Calculations on B at the Σ5 (310)[001] symmetric tilt grain boundary in fcc Cu (interstitial, 4.95 solute atoms per nm²) with r2SCAN meta-GGA yield a minimum B-Cu internuclear distance of 2.08 Å, a q_Bader(B solute) of -0.35 e and a normal expansion relative to the clean grain boundary of 0.26 Å.